Calculated properties

r2SCAN meta-GGA predicts that a BiKTe₂(112̄0) slab (R3̄m) (4.5 Å thick film) has an ionisation energy of 4.64 eV.

DFT (PBEsol) predicts that a CaGe₆Ni₄(001) slab (I4̄2m) (8.7 Å thick film) has a WF of 4.53 eV.

SevenNet-l3i5 (machine-learned potential) gives Cl_P in c-BP (1 in every 27 substituted) an energy of substitution of 2.00 eV.

HSE06+D3 gives Bi₂Cl₈Se₃Te (P1) an energy relative to the composition-weighted average of BiTe₂Cl₄ and BiSe₂Cl₄ in their P1̄ forms of -13.12 meV/atom.

r²SCAN-L gives Ta_Nb (q = 0) (site 3 of 4) in ordered Ta₀.₁₂₅Nb₀.₈₇₅P (Cmm2) (32 atoms/cell) a density of electronic states g(E) within roughly 0.4 eV on either side of the Fermi level of 0.252 states/eV per atom.

HSE06 hybrid DFT gives Ba₂FeLaO₆ (Fm3̄m) (remark: not the ground state) a magnetic moment per atom of 0.30 Bohr magnetons per atom.

DFT (PBEsol) predicts that a CTa₂(101̄0) slab (P3̄1m) (12.4 Å thick film) has a density of electronic states g(E) within roughly 0.2 eV on either side of the Fermi level of 0.546 states/eV per atom.

HSE06 hybrid DFT predicts that Cl_N (4-fold site) in Hf₂N₃Sr (C2/m) (1 in every 15 substituted) (remark: doubtful: it includes the strain energy of another functional's geometry) has an energy of substitution of 3.09 eV.

DFT (PBEsol) predicts that Oᵢ (q = 0) in CdS₇SeZn₇ (P3m1) (48-atom supercell, referenced to the pure elements) has an E_f of -0.09 eV.

r2SCAN meta-GGA gives As₄Cd₂Ge (Pnma) a formation energy per atom of -0.15 eV per atom.

HSE06+D3(BJ) gives V_In (q = 0) (site 2 of 6) in In₆S₂Se₃Te (Cm) (36-atom supercell, referenced to the pure elements) (remark: doubtful: it includes the strain energy of another functional's geometry) an E_f of 3.06 eV.

HSE06 hybrid DFT predicts that In₂PdZr (P4/mmm) (remark: doubtful: it includes the strain energy of another functional's geometry) has a formation energy per atom of -0.59 eV per atom.

DFT (PBEsol) gives Cl₃IPdRb₂ (Amm2) a formation energy per atom of -1.36 eV per atom.

r²SCAN+rVV10+SOC gives S_Te in AgLaSeTe (P2₁/c) (1 in every 8 substituted) (remark: doubtful: it includes the strain energy of another functional's geometry) an energy of substitution of -0.44 eV.

HSEsol predicts that the (110) surface of MnRhTe (F-43m) (8.6 Å film) has a magnetic moment per atom of 1.37 Bohr magnetons per atom.

MS0 predicts that Au_Mo in orthorhombic BMo (dopant: Au, 25%) has a density of electronic states g(E) within roughly 0.4 eV on either side of the Fermi level of 0.337 states/eV per atom.

HSE06 hybrid DFT predicts that Ta substituting for Mo in HfMoSi (P31m) (1 in 9) has an energy of substitution of -0.06 eV.

HSE12s predicts that an AsCuGa₂Te₂(100) slab (I4̄m2) (10.4 Å thick film) has an ionisation energy of 4.47 eV.

PET-MAD-S 1.6 (machine-learned potential) gives ScSn2Ge (Cmcm) a formation energy per atom of -0.28 eV per atom.

HSE06 hybrid DFT gives the (001) surface of PtNiZn3 (C2/c) (4.3 Å film) (remark: doubtful: it includes the strain energy of another functional's geometry) a γ_surf of 1.23 J m⁻².

HSEsol predicts that a Br₂HK(112̄0) slab (P6₃/mmc) (7.7 Å thick film) has a calculated minimum direct band gap of 5.500 eV.

r2SCAN meta-GGA predicts that Pt_Mg (q = 0) (site 3 of 3) in Mg₅MnPt₆ (Immm) (24 atoms/cell) has a density of electronic states g(E) within roughly 0.4 eV on either side of the Fermi level of 0.282 states/eV per atom, a degree of spin polarisation around E_F of 1.96 %, a total magnetization of the cell of 9.284 μB and a max. atomic spin moment m_s of 4.187 μB.

MACE-MPA-0 (machine-learned potential) gives AgAuLiO₄P (I4̄) a cell volume per atom of 13.0 A^3/atom.

HSE06 hybrid DFT predicts that a GaIn₂La₃(101̄0) slab (P3̄m1) (9.4 Å thick film) has a calculated VBM–CBM gap of 0.00 eV.